First-principles data

With RPBE, we obtain for a single W adatom at a close-packed step of Pt(100) (remark: the same calculation in r2SCAN+rVV10 missed its lab check on metal adatoms; the adatom is metastable, as it's lower once it enters or rearranges the surface) an adsorption energy at the step's foot, from the free atom (negative if bound) of -7.312 eV.

With r2SCAN+rVV10, we obtain for a single Ag adatom at a close-packed step of Nb(110) (remark: this method missed its lab check on metal adatoms; the program warned about an electronic state; the slab's magnetism may be an artefact) an adsorption energy at the step's foot, from the free atom (negative if bound) of -3.553 eV.